Simulation summary

[HSE06] orthorhombic Rb2P5N [#69] (remark: doubtful: it includes the strain energy of another functional's geometry): energy of mixing from RbN3 and RbP3 in the I4/mcm structure = 22.47 meV/atom